First-principles data

At the r2SCAN+rVV10 level, BiBO3 (No. 182) shows a density of 6.85 g/cm³, an energy above competing phases of 47 meV/atom and a cohesive energy of 5.48 eV/atom.
At the DFT (r2SCAN) level, Lu2Co15Cu2 (No. 166) shows a density of 9.51 g/cm³, an energy above competing phases of 31 meV/atom, a cohesive energy of 4.66 eV/atom and a states at Fermi level of 0.65 per eV per atom.
At the DFT (r2SCAN) level, GdTaO4 (No. 88) shows a density of 8.72 g/cm³, an energy above competing phases of 16 meV/atom and a cohesive energy of 7.39 eV/atom.
According to r2SCAN+D4, Si2H5Cl3 (No. 1) has a density of 1.49 g/cm³.
As measured, CuGaS2 (I-42d) has a density of 4.29 g/cm³ (chalcopyrite). According to r2SCAN+rVV10, chalcopyrite CuGaS2 (I-42d) has a density of 4.46 g/cm³, an energy above competing phases of -67 meV/atom and a cohesive energy of 4.04 eV/atom.
At the r2SCAN+U level, NaFe(SeO4)2 (No. 12) shows a density of 3.78 g/cm³.
According to DFT (r2SCAN), ZrZn3 (No. 194) has a density of 7.45 g/cm³, an energy above competing phases of -16 meV/atom, a cohesive energy of 2.85 eV/atom and a states at Fermi level of 0.41 per eV per atom.
According to DFT (r2SCAN), NiPt3O6 (No. 65) has a density of 11.03 g/cm³, an energy above competing phases of 13 meV/atom and a cohesive energy of 4.61 eV/atom.
At the DFT (PBE) level, KLaPdO3 (No. 12) shows a density of 5.55 g/cm³, an energy above competing phases of 8 meV/atom and a cohesive energy of 5.00 eV/atom.
At the r2SCAN+rVV10 level, Li4CaAs2 (No. 166) shows a density of 2.91 g/cm³ and a cohesive energy of 3.11 eV/atom.
At the r2SCAN+D4 level, SbCl5 (No. 194) shows a density of 2.64 g/cm³ and an energy above competing phases of 22 meV/atom.
According to DFT (r2SCAN), NbCoP (No. 194) has a density of 7.58 g/cm³, an energy above competing phases of 215 meV/atom, a cohesive energy of 5.51 eV/atom and a states at Fermi level of 0.76 per eV per atom.
Measurements on Sc2O3 (Ia-3) find a density of 3.86 g/cm³ (calculated theoretical (pore-free) density) and a cohesive energy of 7.07 eV per atom (heats of formation). At the DFT (PBE) level, Sc2O3 (No. 12) shows a density of 3.47 g/cm³, an energy above competing phases of 122 meV/atom and a cohesive energy of 6.95 eV/atom.
As measured, LiNiO2 (layered, R-3m) has a density of 4.8 g/cm³ (theoretical (crystallographic) density). According to r2SCAN+U, LiNiO2 (P2/c) has a density of 4.84 g/cm³ and an energy above competing phases of 4 meV/atom.
According to DFT (PBE), CaNi2Pt (No. 166) has a density of 9.12 g/cm³, an energy above competing phases of 45 meV/atom, a cohesive energy of 4.64 eV/atom and a states at Fermi level of 0.81 per eV per atom.
At the DFT (PBE) level, K2ZrP2 (No. 72) shows a density of 2.36 g/cm³, an energy above competing phases of 44 meV/atom and a cohesive energy of 3.70 eV/atom.